DFT results

Within r²SCAN+rVV10, AgBaTeF (P4/mmm, #123) is found to have a calculated minimum vertical gap between the valence and conduction bands of 1.21 eV.
Within HSE, BiO(HCO$_3$) (C2/m, #12) is found to have a calculated minimum vertical gap between the valence and conduction bands of 4.61 eV.